Calculated properties

* AlSrSiH [P3m1, No. 156]: DFT (r2SCAN) total-energy difference E(nonpolar reference) − E(polar) 70.8 meV atom⁻¹
* Sn$_2$BaP$_2$ [P4$_2$mc, No. 105]: r²SCAN+rVV10 total-energy difference E(nonpolar reference) − E(polar) 111 meV atom⁻¹
* enargite-type Cu$_3$PS$_4$: DFT (r2SCAN) total-energy difference E(nonpolar reference) − E(polar) 281 meV atom⁻¹
* RhGaO$_3$ [Cmc2$_1$, No. 36]: r²SCAN+rVV10 total-energy difference E(nonpolar reference) − E(polar) 409 meV atom⁻¹